DFT results

interstitial O in amorphous In-Ga-Zn oxide (In:Ga:Zn = 4:1:1), at a site where it rests at charge 0 as a peroxide ion, with O bonded to In at 2.32 Å, In at 2.35 Å, Zn at 2.49 Å, and O bonded to In at 2.24 Å, In at 2.27 Å, In at 2.62 Å; DD-PBE0 (remark: a learned potential made the glass; not checked against measurements, and a related check on crystals missed; a single hole may be bound too weakly; one site in one model; includes a lasting rearrangement of the glass); (0/−) level's depth below the conduction band minimum 0.45 eV; (−/2−) level's depth below the conduction band minimum 1.37 eV; (0/−) level relative to the valence band maximum 2.59 eV; (−/2−) level relative to the valence band maximum 1.67 eV
a-HfO2 with a surface OH coverage of 6.7 per nm², reaction [CH3S]* + Hf(NMe2)4 → NMe2* + [CH3S]Hf(NMe2)3 (Hf(NMe2)4 = tetrakis(dimethylamido)hafnium) at a full inhibitor layer of methanethiol (bound by MeSH + OH* → CH3S* + H2O; 3.3 per nm²), less one molecule per cell,, 1.19 nm² slab cell, gas phase at 10 Pa; transition-state theory on optB88-vdW//r²SCAN+rVV10 (remark: not checked against measurements; from a constrained structure, not a true saddle; in the adsorbed product the ligand only bridges to the surface; one patch of a glass that a learned potential made; the products lie above the transition state; with estimated vibrations); log10 of the net rate per site in s⁻¹ at 150 °C, ignoring competing reactions -1.1; log10 of the net rate per site in s⁻¹ at 250 °C, ignoring competing reactions 0.8; log10 of the net rate per site in s⁻¹ at 350 °C, ignoring competing reactions 1.1
gaseous MoO2F, name: fluorodioxomolybdenum; ωB97M-V without VV10//ωB97X-D3(BJ); μ_tot 1.97 D
NbN (P-6m2), neutral Nb vacancy, removed Nb referred to the pure element; r²SCAN+rVV10 on rescaled r²SCAN geometries (remark: not checked against measurements); energy of formation 3.89 eV
a-InZnO (In:Zn = 1:1), O atom (neighbours Zn at 1.87 Å (which has 4 O), Zn at 2.01 Å (5 O), In at 2.18 Å (6 O), In at 2.18 Å (6 O)), undefected host, quenched structure no. 3; HSE06 ΔSCF on r²SCAN geometries (remark: not checked against measurements; a learned potential made the glass); O 1s core-level shift (CLS) from the mean O binding energy in the pristine film 0.51 eV
the aqueous cleavage of the Ge-Si bond of Ge(OSiH3)(SiH3)2-SiH3 (a cluster model of SiGe under its native oxide) by OH⁻, 3 further explicit waters, etchant at 1 mol/L, associative path; ωB97M-V/C-PCM//B3LYP-D4 (remark: this method missed its lab check; no saddle was found, so a constrained structure stands in for it); ΔG_TS2 relative to the free reactants (Ge-Si breaking, T = 25 °C) 97.0 kJ/mol
complexation reaction [ZrF(OH)3(H2O)2] + HF ⇌ [ZrF2(OH)2(H2O)2] + H2O in aqueous medium; DLPNO-CCSD(T)/CBS//B3LYP-D4 plus ωB97M-V/SMD solvation with no outer waters (remark: not checked against measurements, and ωB97M-V/SMD's mean absolute error on binding constants is 8.1 log units); common logarithm of the reaction equilibrium constant at 25 °C 11.1
HfN (Fm-3m), randomly placed N vacancies, 12.0 per 100 lattice sites, or 24% of the N sites, atoms at rest, averaged over directions; PBEsol + Kubo-Greenwood (remark: not checked against measurements); residual electrical resistivity 133 uOhm cm; concentration-normalised residual resistivity of the defects 11 μΩ cm per % of sites